DFT results

BeS in P42/mnm was studied in HSE06 (remark: doubtful: it includes the strain energy of another functional's geometry), where its energy relative to wurtzite equals 50.55 meV/atom.